DFT results

Sr-Ca-Zn compound Sr₃Ca₄Zn (#123) / DFT-LDA / D(E) averaged from about 0.2 eV below to about 0.2 eV above EF: 1.117 states/eV per atom